## cubic calcium lead fluoride (Ca3PbF8) in Pm-3m
rSCAN results
remark: doubtful: it includes the strain energy of another functional's geometry
formation energy per atom: -3.84 eV per atom